First-principles data

crystal & symmetry & theory & remark & formation energy [eV/atom] \\
\hline
Pd$_{5}$Ag$_{2}$Cu & No. 139 & HSE06 & - & -0.1 \\
TaMo$_{3}$Au$_{2}$ & No. 38 & r²SCAN & - & 0.1 \\
Sr$_{2}$P & No. 141 & MACE-MPA-0 (machine-learned potential) & - & -0.8 \\
ZrSnTaSe$_{4}$Te$_{2}$ & No. 8 & PET-OMAD-S (machine-learned potential) & - & -0.7 \\
Nb$_{2}$Ti$_{3}$Ir & No. 166 & HSE06 & - & -0.4 \\
CsIn$_{2}$NbTe$_{4}$ & No. 121 & r²SCAN & - & -0.6 \\
Au$_{2}$InSn & No. 160 & r²SCAN & - & -0.1 \\
Bi$_{3}$SbS$_{4}$O$_{4}$ & No. 38 & r²SCAN & - & -0.8 \\
Pt$_{6}$Ag$_{2}$B & No. 225 & r²SCAN & - & -0.1 \\
Sc$_{2}$MoZn$_{5}$ & No. 107 & HSE06 & doubtful: it includes the strain energy of another functional's geometry & -0.1 \\
In$_{2}$PtAg & No. 123 & rev-vdW-DF2 & doubtful: it includes the strain energy of another functional's geometry & -0.1 \\
ZrHfO$_{4}$ & No. 88 & vdW-DF2 & - & -3.8 \\